DFT results

compound & case & method & remark & C_Q(¹¹⁵In) [MHz] \\
\hline
amorphous phase of InGaZnO$_{4}$ (3 K/ps quench) & In atom (bonded to 5 O at 2.07 to 2.24 Å), defect-free, quenched sample 2 & LAK on r2SCAN geometries & such values missed their lab check, which had only other elements; a learned potential made the glass & -198 \\